Simulation summary

Compound & Symmetry & System & Method & Calculated electronic band gap [eV] \\
\hline
CdHgZn3Se5 & R3m & - & DFT-HSE06 & 1.2 \\
MnGaGe & P4/nmm & - & r2SCAN+rVV10 & 0.0 \\
MgLuNS & P4/mmm & - & r2SCANh & 1.7 \\
In$_3$Al$_2$P$_3$As$_2$ & R3m & at p = 1.5 GPa & rSCAN & 1.2 \\
Nb$_2$Ni$_4$Al$_3$Ge$_3$ & I4/mmm & at p = 10 GPa & HISS & 0.0 \\
Nb$_3$C$_2$As & P6$_3$/mmc & - & DFT-HSE06 & 0.0 \\
CdHg$_2$ZnTe$_2$S$_2$ & Amm2 & - & DFT-HSE06 & 0.6 \\
In$_2$GaSbAs$_2$ & I$\bar{4}$m2 & - & rSCAN & 0.0 \\
KGa$_2$F$_7$ & Cmmm & - & ωB97X & 11.8 \\
KNa$_2$Au$_3$SbP & R3m & under biaxial strain of -0.8% in the (0001) plane & DFT-HSE06 & 0.6 \\
M'-gadolinium tantalate & - & strained +3% in shear between [010] and [100] & DFT-r2SCAN & 4.5 \\
Hf$_2$PdSi$_2$ & Immm & at p = 1.5 GPa & DFT-PBEsol & 0.0 \\
Ta$_2$MoO$_8$ & Cmm2 & constrained to the V$_2$MoO$_8$ lattice & DFT-HSE06 & 2.9 \\
Ir2PtNiAl2 & P4mm & - & DFT-PBEsol & 0.0 \\
Cd$_3$Zn$_2$STe$_4$ & Cm & under biaxial strain of -3.6% in the (010) plane & HISS & 2.1 \\
ordered Sc$_{0.5}$In$_{0.5}$N & Pmmn & uniaxial strain ∥ [001]: -3%, transverse dimensions constant & DD-r2SCANH & 3.0 \\